## β-Si3N4(0001) with 6.0 NH2 and 6.0 NH per nm², reaction N-H* + SiMe3(NMe2) → N-SiMe2(NMe2)* + CH4 (first ligand exchange), 1.50 nm² cell
rev-vdW-DF2//r2SCAN+rVV10 results
remark: r2SCAN+rVV10 missed its lab check on barriers
activation energy with respect to the adsorbed reactant: 2.47 eV
TS energy vs. separated reactants: 1.97 eV
barrier for the back reaction of the adsorbed products: 2.98 eV
overall reaction barrier, maximum energy rise from any state to a subsequent state, including product desorption: 2.47 eV

## H/Si(100)-(2×1) with H-Si-Si-H dimers, etch step (*Si)2(*SiH)Si(OH) + H2O(g) + NH3(g) → (*Si)(*SiH)Si(OH)2 + *SiH + NH3(g) (H2O breaking the Si-Si back bond, with NH3 as the proton's relay), 1.18 nm² surface cell
r2SCAN+rVV10 results
remark: this method missed its lab check on barriers; a higher saddle may lie on the way; the saddle covers only a later part of the step
reaction barrier measured from the adsorbed initial state: 1.43 eV
ETS (relative to separated reactants): 0.33 eV

## O-bound (ethylcyclopentadienyl)ruthenium fragment from the reaction of (EtCp)2Ru with surface O-H (byproduct EtCpH) on amorphous HfO2 having 6.7 OH per nm², reaction Ru(EtCp)* + H2 → RuH(EtCp)* + H* (with that H on an atom that held the fragment), 1.19 nm² supercell
rev-vdW-DF2//r2SCAN+rVV10 results
remark: not checked against measurements; one patch of a glass that a learned potential made; the adsorbed molecule has a nearly broken bond; the reference surface relaxed to a lower form
energy barrier with respect to the adsorbed state: 0.75 eV

## α-cristobalite SiO2(101) with 4.9 single silanols per nm², etch step (*O)TiF3 + HF(g) → *OH + TiF4(g) (HF breaking the last Ti-O back bond; once the site has reacted with 2 HF; Ti in place of the reacting Si atom; the site also has a dative bond to *OH), 1.63 nm² cell
rev-vdW-DF2//r2SCAN+rVV10 results
remark: r2SCAN+rVV10 missed its lab check on barriers; a higher saddle may lie on the way
reaction barrier measured from the adsorbed initial state: 0.89 eV
ETS (relative to separated reactants): 0.38 eV
transition-state energy relative to the adsorbed products: 0.54 eV

## Ru(0001) whose terrace holds 1.0 F atoms per nm², etch step *RuO2F + *F → RuO2F2(g) (the Ru is an adatom, and takes F from the terrace), 1.01 nm² surface cell
r2SCAN+rVV10 results
remark: not checked against measurements; a higher saddle may lie on the way
energy barrier: 0.42 eV
overall activation energy with desorption included, taken as the largest climb from any state to a later one: 5.51 eV

## Si0.5Ge0.5(100)-(2×1):H (one H per dimer atom), etch step (*Ge)2(*SiH)GeH + NF2(g) → (*Ge)2(*SiH)Ge• + NHF2(g) (NF2• taking H), 1.22 nm² surface cell
RPBE//r2SCAN+rVV10 results
remark: r2SCAN+rVV10 missed its lab check on barriers; one random arrangement of the alloy; semilocal DFT tends to lower or remove radicals' barriers
reaction barrier measured from the adsorbed initial state: 0.17 eV
ETS (relative to separated reactants): 0.31 eV
transition-state energy relative to the adsorbed products: 0.41 eV
effective barrier (largest energy rise from an earlier to a later state along the pathway, including desorption): 0.31 eV

## bare tungsten(110), reaction Al(iBu)3 → Al(iBu)2* + iBu* (Al(iBu)3 = triisobutylaluminium), 1.48 nm² supercell
optB88-vdW//r2SCAN+rVV10 results
remark: r2SCAN+rVV10 missed its lab check on barriers
energy barrier with respect to the adsorbed state: -0.02 eV
apparent activation energy relative to the separated reactants: -2.56 eV

## otherwise clean Si0.25Ge0.75(001)(2×1), reaction H* + H* → H2(g) (recombinative desorption) at neighbouring atoms of two dimers in one row (Si-H and Si-H), 2.51 nm² surface cell
RPBE//r2SCAN+rVV10 results
remark: r2SCAN+rVV10 missed its lab check on barriers; one random arrangement of the alloy
activation energy Ea: 1.87 eV
barrier for the back reaction of the adsorbed products: 0.48 eV

## Cl-passivated Ge(001)-(2×1), reaction SiH4(g) + Cl* → H* + SiH3Cl(g) (exchange with a surface group; the two bonds swap partners) at a surface Ge atom, 2.56 nm² surface cell
ωB97M-V//r2SCAN+rVV10 with a CCSD(T) cluster correction results
remark: not checked against measurements
activation energy with respect to the adsorbed reactant: 1.36 eV
TS energy vs. separated reactants: 1.20 eV
barrier for the back reaction of the adsorbed products: 1.77 eV
overall reaction barrier, maximum energy rise from any state to a subsequent state, including product desorption: 1.36 eV

## amorphous Al2O3 with 7.2 × 10¹⁴ F atoms/cm², reaction Ru(tmm)(CO)3 → Ru(tmm)(CO)2* + CO (Ru(tmm)(CO)3 = tricarbonyl(trimethylenemethane)ruthenium), 1.11 nm² supercell
rev-vdW-DF2//r2SCAN+rVV10 results
remark: r2SCAN+rVV10 missed its lab check on barriers; one patch of a glass that a learned potential made; the slab has a lower form
energy barrier with respect to the adsorbed state: 1.66 eV
apparent activation energy relative to the separated reactants: 0.69 eV

## clean InAs(110), reaction Al (adatom) + In (top layer) → Al (top layer) + In (adatom) (an adatom's exchange into the top layer), 1.57 nm² cell
r2SCAN+rVV10 results
remark: not checked against measurements; its electronic state is in doubt
activation energy Ea: 0.61 eV
ΔE‡_rev: 1.48 eV

## 4H-polytype SiC, (0001) surface with bilayer steps, remaining dangling bonds terminated by H, reaction SiCl3CH3(g) → SiCl2CH3* + Cl* (dissociative adsorption) at two neighbouring atoms of a step's edge (bare C and bare C), 2.62 nm² surface cell
r2SCAN+rVV10 results
remark: this method missed its lab check on barriers; a spin crossing wasn't calculated; the saddle may be that of another motion
activation energy with respect to the adsorbed reactant: 1.47 eV
TS energy vs. separated reactants: 1.08 eV
ΔE‡_rev: 2.05 eV
overall kinetic barrier (largest cumulative energy climb between any state and a later one): 1.47 eV

## amorphous WO3 with 4.1 OH per nm² (a model of tungsten's native oxide), reaction O-H* + Ru(C6H6)(chd) → O-Ru(chd)(C6H6·H)* (Ru(C6H6)(chd) = (benzene)(1,3-cyclohexadiene)ruthenium), 1.46 nm² cell
r2SCAN+rVV10 results
remark: this method missed its lab check on barriers; a lower path may exist; one patch of a glass that a learned potential made
energy barrier with respect to the adsorbed state: 1.09 eV
apparent activation energy relative to the separated reactants: 0.10 eV

## fluorinated rutile SnO2(110), with 9.3 F per nm², ligand transfer F* + BCl3 → Cl* + BFCl2, which hands Cl to a top Sn atom (originally bonded to 5 O and 1 F), 1.29 nm² cell
rev-vdW-DF2//r2SCAN+rVV10 results
remark: r2SCAN+rVV10 missed its lab check on barriers; its electronic state is in doubt; sensitive to the slab's thickness
reaction barrier with respect to the adsorbed reactant: 0.53 eV
ETS relative to the separated reactants: 0.22 eV
ETS − E_products(ads): 1.26 eV
overall activation energy with desorption included, taken as the largest climb from any state to a later one: 0.53 eV

## alpha-AlF3 (01-12), 5-fold coordinated site, ligand transfer F* + HCOOH → HCOO* + HF, which hands HCOO to a top Al atom (originally bonded to 5 F), 1.92 nm² surface cell
RPBE//r2SCAN+rVV10 results
remark: r2SCAN+rVV10 missed its lab check on barriers; a lower path may exist
reaction barrier with respect to the adsorbed reactant: 1.75 eV
ETS relative to the separated reactants: 0.58 eV
ETS − E_products(ads): 1.41 eV

## hydroxylated β-Ga2O3(010), with 5.8 terminal OH and 5.8 bridging OH per nm², reaction O-H* + SnCl4 → O-SnCl3* + HCl (first ligand exchange), 1.37 nm² cell
r2SCAN+rVV10 results
remark: this method missed its lab check on barriers; the saddle covers only part of the step
activation energy with respect to the adsorbed reactant: 1.31 eV
TS energy vs. separated reactants: -0.59 eV
barrier for the back reaction of the adsorbed products: 0.09 eV
overall reaction barrier, maximum energy rise from any state to a subsequent state, including product desorption: 1.44 eV